Calculated properties

Formula	Space group	Case	Theory	Result
HfTaNbC3	Imm2	-1.5% uniaxial strain along [100], other dimensions held	r2SCAN meta-GGA	average nearest-neighbor distance 2.233 Å; shortest bond length from Ta to its first coordination sphere 2.218 Å; longest Ta–neighbour distance in the first coordination sphere 2.262 Å
tetragonal Cu2InNi	No. 119	lattice fixed to that of NiAgCu2	r2SCAN meta-GGA	average nearest-neighbor distance 2.607 Å; mean distance between the indium site and the 12 closest atoms 2.612 Å